Calculated properties

Task: estimate the DFT-r2SCAN result for an O atom (bonded to 1 In and 2 Ga; 2.73 Å from the defect) at an O vacancy (charge +2; the missing O was bonded to 3 In; nearest metals In at 2.2 Å, In at 2.3 Å, In at 2.4 Å, Zn at 2.8 Å and Ga at 3.4 Å) in amorphous InGaZnO4 (cooled at 3 K/ps) (remark: such values missed their lab check; a learned potential made the glass; includes a lasting rearrangement of the glass).
Answer: NQCC C_Q for ¹⁷O 6.23 MHz and asymmetry ηQ of the quadrupole coupling tensor 0.43

Task: estimate the PBE0-D3(BJ)//ωB97X-D3(BJ) result for the gas-phase dissociative ionization e⁻ + RhCp2 → RhCp + Cp⁺ + 2 e⁻ (remark: not checked against measurements).
Answer: thermodynamic threshold (T = 0 K) 11.96 eV

Q: What does DFT-r2SCAN give for an In atom (bonded to 6 O at 2.08 to 2.50 Å) in In2O3 in the amorphous phase (sample 1, generated by quenching, no defect introduced) (remark: such values missed their lab check, which had only other elements; a learned potential made the glass)?
A: The ¹¹⁵In NQCC (C_Q) is 198 MHz and the asymmetry ηQ of the quadrupole coupling tensor is 0.41.

Task: estimate the r2SCAN+rVV10 result for a heterobilayer with GaSe-structured AlTe on top of polar α-In2Se3 (1×1 on 1×1 cells, the polar layer strained to fit, as the polar layer's dipole switches from away from GaSe-type AlTe to toward it) (remark: not checked against measurements).
Answer: energy change ΔE 1.26 meV/Å², change in the electrostatic potential jump across the slab (upper minus lower vacuum) 2.440 V and change in the mean electrostatic potential at GaSe-type AlTe's atoms relative to the polar layer's 1.138 V